Calculated properties

At the r2SCAN+rVV10 level, AlB3N4 in Pm (-1.5% uniaxial strain along [001], other dimensions held) shows a theoretical lowest direct band-gap energy E_dir of 4.239 eV.
According to DFT-HSE06, Sc5SbBi4 in Immm has a formation enthalpy of -0.92 eV/atom.
At the DFT-r2SCAN level, Ir₂ZnSi in No. 123 shows a formation enthalpy of -0.49 eV/atom.
According to DFT-HSE06, ZnAl₂SeTe₃ in No. 1 (-1.5% axial strain in the [001] direction) has a theoretical lowest direct band-gap energy E_dir of 2.518 eV.